Calculated properties

Hg2SiS4 (space group I-42m), (101) surface plane, 15.1 Å thick layer / r²SCAN-L / electron affinity: 4.62 eV
ScBi3S6 (space group P21/m), (001) surface, 11.0 Å film / r²SCAN / electron affinity: 3.65 eV
NaHgPS4 (space group I-4), (100) surface plane, 15.9 Å thick layer / r²SCAN (remark: doubtful: the cells may differ in a second way, such as a distortion that only some of them made, so their differences needn't come from the stated change) / electron affinity: 3.22 eV
FrRb4H5 (space group Immm), (100) surface plane, 8.5 Å thick layer / HISS / electron affinity: 0.69 eV
double perovskite Ca2AlNbO6, (010) surface plane, 10.8 Å thick layer / vdW-DF3-opt2 / electron affinity: 3.18 eV
platinum disulphide, 2D sheet / PBEsol / electron affinity: 4.60 eV
Al3PAs2 (space group Cmc21), (010) surface, 10.3 Å film / r²SCAN / electron affinity: 3.73 eV
antifluorite magnesium methanide, (110) surface plane, 15.3 Å thick layer / SCAN / electron affinity: 3.25 eV